alpha-quartz SiO2 [P3221], Al on Si's site next to interstitial Cu, charge +1, C1 symmetry, local vibrational mode: the highest of 2, mostly of atoms other than the defect's Al, in a phonon gap
functional: HSE06 at r²SCAN's lattice
remark: its lab check passed, but had no case like this
harmonic vibrational frequency: 980 cm⁻¹